Simulation summary

compound	case	method	remark	core-level Al 2p3/2 binding-energy shift (relative to the substrate's own line) [eV]
bare α-Al2O3(0001)	surface Al atom (bonded to 6 O; 0.7 Å below the adsorbate-free surface's top heavy atom) beside reacted SiH3Cl (split into SiH3 (on O) and Cl (on Al)), coverage 0.73 per nm²	PBEsol ΔSCF on r²SCAN+rVV10 geometries	its lab check passed, but had no case like this; other products may be lower	0.07